First-principles data

Compound  Space group  Theory  Result
MnRh6Zn5  Cmmm, No. 65  r²SCAN  maximum local magnetic moment 3.64 Bohr magnetons; volume magnetization μ0M 0.00 T; absolute value of the spin polarization at EF 0.00 %; energy of the lowest non-ferromagnetic order relative to the ferromagnetic state -51 meV per magnetic atom
Ta5Au  Cmmm  r²SCAN  cell volume per atom 18 A^3/atom